DFT results

When a Ga_Ag center in chalcopyrite AgGaSe2 is calculated with r²SCAN with HSE06 band edges (remark: further charges may be stable), the (2+/1+) charge transition level above the VBM is 0.97 eV, the (2+/1+) charge transition level below the CBM is 0.43 eV, the (1+/0) charge transition level above the VBM is 1.09 eV and the (1+/0) charge transition level below the CBM is 0.31 eV.

When the (01-1) face of SrCaCu(PO4)2 (P-1) (top layer O, then O and CuO2) is calculated with r²SCAN, the outward displacement of the outermost O atoms relative to the slab centre is -0.09 angstrom.

We ran r²SCAN+rVV10 on BaRhSi (P4/nmm) and found that its E_exfol is 40.5 meV/Å^2, its energy of exfoliation is 113 meV per atom, its monolayer density of states at the Fermi level is 0.66 per eV per atom, its monolayer work function is 2.70 eV and its monolayer total magnetic moment is 0.49 μB per formula unit.

We ran r²SCAN+rVV10 on a neutral In vacancy in In3Se4 (R-3m) (site 3a at 0 0 0, In-rich) and found that its defect formation enthalpy ΔHf is 0.37 eV.